Calculated properties

CoNi2S4 in I41/amd, neutral C interstitial, 28-atom cell by GGA-PBEsol → DOS within ~0.4 eV of EF 0.562 states/eV per atom
Ga6Te3Se2S, two-dimensional structure by r²SCAN → formation energy per atom -0.53 eV atom⁻¹
MgZnO2 in Cm by GGA-PBE → cell parameter a 11.86 Å, unit cell dimension b 3.300 Å, unit cell dimension c 7.741 Å
SnBiSbTe4 in R3m by r²SCAN → calculated band-gap energy 0.42 eV
MoAsF in R3m, two-dimensional structure, 1 layer by PBE+D3(BJ) → mean nearest-neighbour (NN) spacing 2.314 Å, thickness between the outermost atoms 3.186 Å, cell parameter a 3.023 Å
AgCu2Sn in P-6m2, Ge atom occupying a Sn lattice site (Ge_{Sn}), 1 in 8 by r²SCAN → ΔE_sub 0.26 eV
WMo3S8 in Cm, two-dimensional structure, 2 layers by DFT-LDA (remark: doubtful) → ionization potential (IP) 5.62 eV
GaAl2As3 in P3m1 by r²SCAN → cell parameter a 4.014 Å, unit cell dimension c 9.818 Å
Li2NbBiO6 in R3, Ti atom occupying a Bi lattice site (Ti_{Bi}), 1 in 4 by DFT-LDA (remark: doubtful) → ΔE_sub -5.84 eV
Sn2Si6C7Ge in P3m1 by GGA-PBE (remark: doubtful: it includes the strain energy of another functional's geometry) → formation energy per atom 0.30 eV atom⁻¹
AuInSe2 in R3m, two-dimensional structure, 2 layers by DFT-LDA (remark: doubtful) → work function Φ 4.78 eV
HfZrTi2O8 in P2, neutral Cu in an interstitial position (Cu_{i}), 36-atom cell by r²SCAN (remark: doubtful) → total spin magnetic moment of the cell 0.926 μ_B
WReO6 in P4/mmm, Cl substituting for O (next to 2 W), 16.7% Cl by GGA-PBE → DOS within ~0.4 eV of EF 0.405 states/eV per atom
TaTi2SnSe8 in P2/m, neutral Se vacancy (V_{Se}) (site 3 of 4), 24-atom cell, from the pure elements by PBE+D3(BJ) → E_form 2.77 eV
Ga2BSbP2 in P1 by DFT-LDA → average Sb nearest-neighbor distance 2.267 Å
MgCdSn2O6 in R3, vanadium atom occupying a Sn lattice site (site 1 of 2), 1 in 8 by HSEsol → calculated electronic gap between occupied and empty levels 2.389 eV, total spin magnetic moment of the cell 1 μ_B, maximum spin magnetic moment on a single atom 0.788 μ_B
WMo2VSe8 in P-6m2, neutral Mo vacancy (Vac_{Mo}), 36-atom cell, from the pure elements by PBE+D3(BJ) → E_form 5.46 eV
layered hexagonal AlN, Si atom occupying an Al lattice site (Si_{Al}), 1 in 16 by PET-MAD-S 1.6 (machine-learned potential) → ΔE_sub 1.49 eV
SnSi3 in R3m, (11-20) face, 4.0 Å film, hydrogen-capped by WC → ionization potential (IP) 5.00 eV
LiOH, neutral H vacancy (V_{H}) in a sheet, 24-atom cell by HSE06@PBE (remark: doubtful) → EA 3.32 eV
NiSi3P4 in I-42m by rVV10 → calculated largest energy gap near the Fermi level 0.355 eV, calculated electronic gap between occupied and empty levels 0.355 eV
BaSrHfTiO6 in P4/nmm by GGA-PBEsol → cell parameter a 5.729 Å, unit cell dimension c 8.032 Å, crystal density 6.894 g cm⁻³, mean nearest-neighbour (NN) spacing 2.147 Å, average distance between Hf and its 6 nearest neighbours 2.048 Å
HfSSe in P3m1, neutral S vacancy (V_{S}), under +1% of biaxial strain in the (0001) plane, 27-atom cell, from the pure elements by vdW-DF-cx (remark: doubtful: it includes the strain energy of another functional's geometry) → E_form 4.21 eV
Cd6Te2S3Se in Cm by vdW-DF → directionally averaged hole effective mass (harmonic mean) 0.193 mₑ, alloy formation enthalpy from the Cm parent compounds Cd6S5Se and Cd6Te5Se 19.00 meV atom⁻¹
BiSbSe2Te in R3m, two-dimensional structure, 1 layer by r2SCAN+D3(BJ) → ionization potential (IP) 5.80 eV
PtCoGeSi in P4mm by GGA-PBEsol → formation energy per atom -0.37 eV atom⁻¹
Ca2Ti2MnO8 in C2/m, (1 1 0) face, 15.6 Å film by SevenNet-l3i5+D3(BJ) (machine-learned potential) → E_surf 1.14 J/m2
Ba3Sr3P4O16 in C2/m, N substituting for O (site 1 of 6), 1 in 16 by GGA-PBEsol → total spin magnetic moment of the cell 1 μ_B, maximum spin magnetic moment on a single atom 0.446 μ_B
CuAl2SiN4 in P-6m2, (11-20) surface, 4.7 Å film by GGA-PBEsol → E_surf 2.04 J/m2
TiSiO4 in Cmmm, (010) surface, 12.7 Å film by GGA-PBE → ionization potential (IP) 7.63 eV
InAlPAs in P3m1, neutral As vacancy (next to 3 Al and 1 In), 36-atom cell by r²SCAN → mean outward relaxation of the nearest neighbours around the defect -0.224 Å, largest displacement magnitude among host-lattice atoms 0.759 Å
Ga2Al3Sb5 in Imm2, (1 0 0) face, 6.5 Å film by r²SCAN → E_surf 0.65 J/m2